Simulation summary

- amorphous InGaZnO4 cooled from the melt at 270 K/ps, nearest metal to an H on metal at interstitial H (charge -1): LAK on r²SCAN geometries (remark: such values missed their lab check, which had only other elements; a learned potential made the glass; some sites include a lasting rearrangement of the glass; most sites probably have a lower form) site-averaged magnitude of C_Q for ¹¹⁵In (6 sites with In in that position) 315 MHz, minimum magnitude of the ¹¹⁵In quadrupolar coupling constant C_Q over 6 In sites 160 MHz, largest ¹¹⁵In NMR quadrupolar coupling magnitude C_Q among 6 sites where the atom in question is indium 480 MHz, standard deviation (1σ) of the magnitude of the ¹¹⁵In quadrupolar coupling constant C_Q over 6 In sites 109 MHz